{"compound": "copper zirconium phosphide (CuZrP2)", "space_group": "#129", "system": "(100) face, 3.6 Å film", "method": "HSE", "remark": "doubtful", "mean density of states in a window of roughly ±0.2 eV centred on EF [states/eV per atom]": 0.381}
{"compound": "intermetallic Nb5Mo3", "space_group": "#123", "system": "(110) face, 9.1 Å film", "method": "HSE", "mean density of states in a window of roughly ±0.2 eV centred on EF [states/eV per atom]": 0.633}
{"compound": "Nb4InC2P", "space_group": "#187", "system": "(11-20) face, 4.8 Å film", "method": "GGA-PBEsol", "mean density of states in a window of roughly ±0.2 eV centred on EF [states/eV per atom]": 0.673}
{"compound": "barium strontium rhodium oxide (BaSr2RhO5)", "space_group": "#71", "system": "(100) face, 5.7 Å film", "method": "GGA-PBEsol", "mean density of states in a window of roughly ±0.2 eV centred on EF [states/eV per atom]": 0.582, "DOS spin polarization near EF [%]": -70.66, "maximum spin magnetic moment on a single atom [μ_B]": 1.155}
{"compound": "In3Se2S2", "space_group": "#12", "system": "(110) face, 3.7 Å film", "method": "DFT-LDA", "mean density of states in a window of roughly ±0.2 eV centred on EF [states/eV per atom]": 0.704}
{"compound": "scandium aluminum germanide (ScAlGe)", "space_group": "#139", "system": "(001) face, 13.7 Å film", "method": "DFT-LDA", "mean density of states in a window of roughly ±0.2 eV centred on EF [states/eV per atom]": 0.478}
{"compound": "intermetallic Pt5PdCu6", "space_group": "#10", "system": "(001) face, 19.5 Å film", "method": "vdW-DF2", "mean density of states in a window of roughly ±0.2 eV centred on EF [states/eV per atom]": 0.879}
{"compound": "L12 NbRu3", "space_group": "#221", "system": "(311) face, 4.6 Å film", "method": "GGA-PBEsol", "mean density of states in a window of roughly ±0.2 eV centred on EF [states/eV per atom]": 1.303}